DFT results

Task: estimate the r²SCAN+rVV10 result for BaGe$_{2}$Se$_{5}$ in Fd$\bar{3}$m.
Answer: K$_{0}$ 29 GPa

Task: estimate the r²SCAN+U result for Cu$_{4}$Co$_{3}$AlO$_{8}$ in P6$_{3}$/mmc.
Answer: K$_{0}$ 196 GPa